Calculated properties

compound; space group; system; method; electron affinity [eV]
Mg3Zn2CdO6; P31m, #157; (10-10) face, t_film = 10.0 Å; HSEsol; 3.61